PET-OMat-S (machine-learned potential) predicts that Pd3Ir2PtGe3 [Pm] has an incompressibility of 177 GPa.
DFT-PBE gives a 2D sheet of GeSe a me* of 0.20 mₑ.
HSE03 predicts that ordered Hf0.5Ti0.5O2 [I-4m2] has a computed minimum direct band gap of 3.645 eV.
HSE06@PBE gives a (110) slab of B1 LiCl (3.6 Å film) an electron affinity (EA) of 1.6 eV.